Calculated properties

PET-OMat-S (machine-learned potential) run on tetragonal Al6PAs5 (P-4m2), neutral missing aluminum atom (site 3 of 3), vs. pure elements, 48 atoms/cell (remark: doubtful: the cell, or its vacuum, may be too small for this result) finished: formation energy = 3.2 eV
DFT (r2SCAN) run on tetragonal SbVO4 (I41md), neutral missing vanadium atom, vs. pure elements, 24 atoms/cell finished: formation energy = 6.8 eV
SG4 run on Ge3P4 (P-43m), neutral Ge-on-P antisite, 28-atom cell, Ge-rich (remark: doubtful: it includes the strain energy of another functional's geometry) finished: formation energy = 0.6 eV
MACE-MPA-0+D3(BJ) (machine-learned potential) run on In2Ga5As5Sb2 (Cm), neutral Ga vacancy (site 5 of 5), 42-atom cell, from the pure elements finished: formation energy = 1.0 eV
WC run on trigonal HfMoAs (P31m), neutral oxygen in an interstitial position, vs. pure elements, 27 atoms/cell (remark: doubtful: it includes the strain energy of another functional's geometry) finished: formation energy = -1.9 eV
vdW-DF-cx run on cubic Sr3SbBr3 (Pm-3m), neutral missing antimony atom, vs. pure elements, 28 atoms/cell finished: formation energy = 4.6 eV
DFT (r2SCAN) run on monoclinic In4Ga2P3As3 (Pm), neutral missing indium atom (site 3 of 4), vs. pure elements, 24 atoms/cell (remark: doubtful) finished: formation energy = 3.4 eV
hybrid DFT (HSE06) run on TaW7 (P-4m2), neutral W vacancy (site 3 of 3), 32-atom cell, W-rich (remark: doubtful: it includes the strain energy of another functional's geometry) finished: formation energy = 4.6 eV